Computed values

Formula	Symmetry	Functional	Result
Mg3(PO4)2·22H2O	P-1	HSE06	computed direct band gap 6.82 eV; bandgap calculated with spin–orbit coupling (SOC) 6.82 eV
Co3Ni2Pt4	C2/m	r²SCAN	average Bader charge of Co 0.53 e; average Bader charge of Ni 0.30 e; average Bader charge of Pt -0.55 e
Rh2Ti2SbAs	#6	r²SCAN	slope of Eg versus pressure 3.3 meV/GPa; computed band gap volume deformation potential -0.53 eV; computed direct band gap deformation potential ∂Eg,dir/∂ln V -0.54 eV; inverse volume compressibility 161 GPa
MgIn2IrO6 (magnesium indium iridium oxide)	#146	r²SCAN	cell volume per atom 11.6 A^3/atom
Rb2LiVSe4	Fddd	r2SCAN+rVV10	selenium electric field gradient (Vzz) 3.81 ×10²¹ V/m²; Se quadrupolar asymmetry parameter ηQ 0.22
Ca8Au2N3 (calcium gold nitride)	#12	r²SCAN	E_f -0.82 eV/atom
Sr-In-Ga compound Sr11In3Ga4	#225	r²SCAN	crystal density 4.03 g/cm3
Ag2CuZnF6 (silver copper zinc fluoride)	#14	r2SCAN shifted to the HSE06 gap	E_onset (direct absorption, α = 1/μm) 3.69 eV; computed excess of the optical onset over the energy gap 0.00 eV; E_onset (direct absorption, α = 10/μm) 5.76 eV; optical absorption coefficient for vertical transitions at a wavelength of 589 nm 0.00 per μm; ideal solar cell efficiency for a 0.5 μm thick absorber with direct absorption only 0.5 %
PbYF5 (lead yttrium fluoride)	#15	r2SCAN shifted to the HSE06 gap + spin-orbit coupling	E_onset (direct absorption, α = 1/μm) 6.26 eV; computed excess of the optical onset over the energy gap 0.21 eV; E_onset (direct absorption, α = 10/μm) 6.34 eV; optical absorption coefficient for vertical transitions at a wavelength of 589 nm 0.00 per μm; ideal solar cell efficiency for a 0.5 μm thick absorber with direct absorption only 0.0 %
Ca-Ir-Al compound CaIrAl4	#51	r²SCAN	elastic tensor component C44 74.6 GPa; elastic tensor component C55 50.2 GPa; elastic tensor component C66 81.6 GPa
Mg-Al compound MgAl5	#38	r²SCAN	computed band gap 0.00 eV
Hf4AgIn	Cmmm	r²SCAN	imaginary part of the dielectric constant due to interband transitions at 3 eV 18; imaginary part of the dielectric constant due to interband transitions at 5 eV 9.4
Rb3SrPu2O9 (rubidium strontium plutonium oxide)	#8	r²SCAN	energy separation to the next valence band of the same spin 0.83 eV
Sr2NiN2 (strontium nickel nitride)	#139	r²SCAN	energy separation to the next valence band of the same spin 0.17 eV
Ag3RuF6	P21/c	HSE06	largest absolute integrated magnetization in any Ru atomic sphere 0.65 μ_B
Fr2RbPbF6 (francium rubidium lead fluoride)	#225	r²SCAN	E_f -2.67 eV/atom